Calculated properties

Ag-Cu compound Ag9Cu in #83, (110)-oriented surface, film thickness 13.5 Å | DFT (LDA) | WF: 4.2 eV
MgZn2-type Zn2Ti, (10-10)-oriented surface, film thickness 4.3 Å | DFT-PBEsol | WF: 4.2 eV
Cu-Sn-Bi compound Cu3Sn2Bi in #194, (10-10)-oriented surface, film thickness 3.6 Å | DFT-HSE06 (remark: doubtful: the k-mesh, or the interpolation on it, may be too coarse) | WF: 4.4 eV
NiAl2, (100) film, about 8 Å thick ({100} on the underlying tetragonal axes), with In for the outermost Al | DFT (LDA) | WF: 4.6 eV
iridium nickel germanide (Ir2NiGe4), thin (001)-oriented layer, ca. 11 Å thick, in the ordered crystal's own setting | MS1 | WF: 4.7 eV
AuSn, (110) film, about 15 Å thick, with Pd for the outermost Au | DFT-PBEsol | WF: 4.3 eV
zirconium cobalt silicide (ZrCoSi) in #129, (100)-oriented surface, film thickness 5.6 Å | v2-sregTM | WF: 4.0 eV
Y-Pt-Ga compound YPt2Ga in #194, (11-20)-oriented surface, film thickness 10.8 Å | r2SCAN-L | WF: 3.9 eV
TaAu5 in P4/mmm, (110) surface, 8.2 Å film | DFT-r2SCAN | WF: 4.8 eV
Ta-Nb-W-Ru compound TaNbWRu in #216, (110)-oriented surface, film thickness 4.5 Å | DFT-HSE06 | WF: 4.4 eV
La-Cu-Zn compound LaCu2Zn4 in #139, (101)-oriented surface, film thickness 8.0 Å | DFT-HSE06 | WF: 4.4 eV
Ir-Rh compound IrRh3 in #47, (110)-oriented surface, film thickness 8.8 Å | DFT-r2SCAN | WF: 5.2 eV